DFT results

When a Ti–Be defect pair (Ti_Ga–Be_Ga) in β-Ga₂O₃ [C2/m, No. 12] (charge +1, spin 1/2, on the Ga site with 4 O at a mean 1.84 Å and the Ga site with 6 O at a mean 2.00 Å, about Cs symmetry, nucleus: Be with 4 O at 1.59 to 1.92 Å, part of the defect, 1.92 Å from the atom with the most spin) is calculated with PBEsol on HSE06 geometries, the ⁹Be isotropic hyperfine interaction constant a is 2.54 MHz, the ⁹Be anisotropic hyperfine parameter b (A∥ = a + 2b) is -0.67 MHz, the CQ(⁹Be) is 0.96 MHz and the spin density integrated over the atom's Voronoi cell is -0.007 electrons.